Within transition-state theory on HSE06-D3(BJ)//r2SCAN+rVV10, bis(ethylcyclopentadienyl)ruthenium adsorbed on a full inhibitor layer of acetic acid (bound by AcOH + OH* → C2H3O2* + H2O; 6.7 per nm²), less one molecule per cell, on amorphous HfO2 film surface with an areal OH density of 6.7/nm² (1.19 nm² of surface per supercell) (remark: not checked against measurements; one patch of a glass that a learned potential made; with estimated vibrations) is found to have an Arrhenius activation energy of molecular desorption at 250 °C of 0.59 eV, a log10 of the molecular desorption rate constant in s⁻¹ at 150 °C of 11.2 and a log10 of the molecular desorption rate constant in s⁻¹ at 250 °C of 12.5.

Within r2SCAN + T-matrix and Boltzmann transport, Be substituting for Al (BeAl) in corundum (Al2O3) (off-centre Be configuration, q = -1, n_def = 1 × 10^20 cm^-3, phonon–electron scattering omitted, directional avg.) (remark: this method missed its lab check on dopants that give free carriers; the defect's scattering is probably a little low) is found to have a 300 K lattice thermal conductivity with phonon MFPs boundary-limited to 20 nm of 11.9 W m-1 K-1, a 300 K lattice thermal conductivity with phonon MFPs boundary-limited to 100 nm of 19.5 W m-1 K-1 and a 300 K lattice thermal conductivity with phonon MFPs boundary-limited to 1000 nm of 28.9 W m-1 K-1.

Within ωB97M-V//ωB97X-D3(BJ), the gas-phase dissociative ionization e⁻ + Fe(dmbd)(CO)2 → Fe(dmbd)(CO)⁺ + CO + 2 e⁻ (dmbd: 2,3-dimethylbutadiene) (remark: not checked against measurements; a ground state's spin is unsure) is found to have a thermochemical onset at 0 K of 7.23 eV.

The band of the antisymmetric deformation of SiH3 bonded to Si (2 modes per cell) at the reacting site after the step Si2H6(g) → Si2H5* + H* (at neighbouring atoms of two dimers in one row (bare Ge and bare Ge)) on clean Ge(001)-2×1 (2.6 nm² cell) was studied in DFT (PBEsol) (remark: the product may have lower forms), where its ω_harm (intensity-weighted mean) equals 874 1/cm.